crystal & symmetry & case & method & remark & result \\
\hline
alpha-arsenic(III) selenide & - & gallium substituting for arsenic (site 1 of 2), site fraction 1/16 & r2SCAN+D3(BJ) & - & lattice constant a 4.293 Å; b 10.08 Å; c-axis lattice parameter 12.94 Å; ⟨dNN⟩ (dopant site, 3-fold coordination) 2.391 Å; relative change in mean atomic volume 0.655 % \\
CsSnBi(11-20) surface & P6_3mc & 9.2 Å thick & HSE06 hybrid DFT & - & ionisation energy 3.53 eV \\
Pd5SnSi & P4/mmm & Ge substituting for Si, 1 in 4 & GGA-PBEsol & - & electronic density of states near the Fermi level (within about 0.4 eV) 0.205 states/eV per atom \\
TiWRu3Co3 & P-4m2 & hafnium substituting for titanium, site fraction 1/4 & r2SCAN meta-GGA & - & electronic density of states near the Fermi level (within about 0.4 eV) 1.036 states/eV per atom \\
TaSn3S4Se4 & Pm & sheet, 3 layers & r2SCAN+D3(BJ) & - & work function φ 5.54 eV \\
ordered Ta0.5Nb0.5W1.75Mo0.25 & P3m1 & - & HSE06 hybrid DFT & - & electronic density of states near the Fermi level (within about 0.4 eV) 0.395 states/eV per atom \\
Hf4NbVGe4 & P4/m & - & mBEEF & - & electronic density of states near the Fermi level (within about 0.4 eV) 0.528 states/eV per atom; ΔE_mix vs. P4/mbm Hf2NbGe2 and P4/mbm Hf2VGe2 3.544 meV/atom \\
Mg3Ir2RhGa3(10-10) surface & P-62m & 6.3 Å thick & GGA-PBEsol & - & surface energy 1.71 J/m² \\
ordered In0.5Ga0.5Te(101) surface & I4/mcm & 7.8 Å thick & MGGAC & - & computed electronic band gap 0.56 eV \\
BaYAgTe3 & Cmcm & antimony substituting for tellurium (3-fold site), site fraction 1/18 & rev-vdW-DF2 & doubtful: it includes the strain energy of another functional's geometry & substitutional energy 1.70 eV \\
BaNi3Zn2 & P6/mmm & - & HSE06 hybrid DFT & - & incompressibility 85 GPa \\
Ta2CoNi5Al4 & I4/mmm & - & r2SCAN meta-GGA & - & crystallographic density Dx 9.182 g cm⁻³; average nearest-neighbor distance ⟨dNN⟩ 2.484 Å; lattice constant a 3.981 Å; c-axis lattice parameter 18.77 Å; mean nearest-neighbour (NN) distance of cobalt for a coordination number of 8 2.460 Å; mean nearest-neighbour (NN) distance of nickel for a coordination number of 8 2.551 Å \\
Ti4GaC2S & P-6m2 & zinc substituting for gallium, site fraction 1/4 & HSE06 hybrid DFT & - & substitutional energy 0.95 eV \\
Y2GeAs & Cmcm & - & r2SCAN-L & doubtful: it includes the strain energy of another functional's geometry & E_f -1.30 eV atom⁻¹ \\
FrAgSnCl2F4 & C2 & - & HISS & - & volume per atom 26.1 Å³ per atom \\
TiZnBi & - & (001) film, about 14 Å thick ({001} on the underlying tetragonal axes) & r2SCAN meta-GGA & - & work function φ 4.16 eV \\
CaCu12 & C2/m & neutral interstitial carbon atom, supercell of 26 atoms & vdW-DF & - & electronic density of states near the Fermi level (within about 0.4 eV) 0.327 states/eV per atom \\
Co2Ga3 & P-3m1 & neutral gallium-on-cobalt antisite, supercell size: 30 atoms, chemical potential limit: Ga-rich & SevenNet-0 (machine-learned potential) & - & E_form 0.02 eV \\
Ru2Ir(10-10) surface & P-3m1 & 7.0 Å thick & GGA-PBEsol & - & electronic density of states near the Fermi level (within about 0.2 eV) 1.258 states/eV per atom \\
ordered In0.2Ga0.2Al0.6P(11-20) surface & R3m & 7.8 Å thick & LAK & - & computed electronic band gap 1.97 eV \\
Fe3Co4Al & P4/mmm & - & PBEsol+DMFT & - & largest persistent d-electron local moment in the paramagnet 2.520 μ_B; maximum equal-time d-shell moment 2.751 μ_B \\
Zr3AlC & Cmcm & hafnium substituting for zirconium (15-fold site), site fraction 1/18 & r2SCAN meta-GGA & - & substitutional energy 0.01 eV \\
K2PdNiH6 & P-3m1 & Cu substituting for Ni, 1 in 6 & GGA-PBEsol & - & electronic density of states near the Fermi level (within about 0.4 eV) 0.124 states/eV per atom \\
Ag2ZnSiS4 & Pmn2_1 & gallium substituting for silicon, site fraction 1/4 & r2SCAN+D3(BJ)-ATM & - & substitutional energy 0.74 eV \\